DFT results

PBE0 gives ZnCd4S2Te3 [Cm] a computed electronic band gap of 1.56 eV.

hybrid DFT (HSE06) predicts that the (001) surface of cubic calcium manganese fluoride (CaMnF6) [Fm-3m] (12.1 Å film) has a computed electronic band gap of 4.91 eV.

hybrid DFT (HSE06) gives the (100) surface of SrCoNiP2 [I-4m2] (5.7 Å film) a computed electronic band gap of 0.00 eV.

HISS predicts that monoclinic Pd-Pt-Cu compound PdPt5Cu4 [P2/m] has a computed electronic band gap of 0.00 eV.

hybrid DFT (HSE06) predicts that the (100) surface of tetragonal La-Au-Zn compound LaAu2Zn2 [I4/mmm] (4.1 Å film) has a computed electronic band gap of 0.00 eV.

rVV10 predicts that PbPo [Fm-3m] has a computed electronic band gap of 0.33 eV.

DFT (LDA) predicts that the (100) surface of monoclinic Al6As5P [C2] (12.0 Å film) has a computed electronic band gap of 1.00 eV.

hybrid DFT (HSE06) predicts that tetragonal Nb-Al compound NbAl [P4/nmm] has a computed electronic band gap of 0.00 eV.

hybrid DFT (HSE06) gives the (010) surface of monoclinic sodium nickel oxide (NaNiO2) [P2_1/c] (6.0 Å film) a computed electronic band gap of 1.99 eV.

hybrid DFT (HSE06) predicts that the (010) surface of TiCoSn [Pnma] (8.1 Å film) has a computed electronic band gap of 0.00 eV.

PBEsol+DMFT gives orthorhombic Ru-Cu-Ni compound RuCu6Ni2 [Immm] a computed electronic band gap of 0.00 eV.

hybrid DFT (HSE06) predicts that the (100) surface of tetragonal Mn-Co-Ni compound Mn2CoNi [I-4m2] (3.5 Å film) has a computed electronic band gap of 0.00 eV.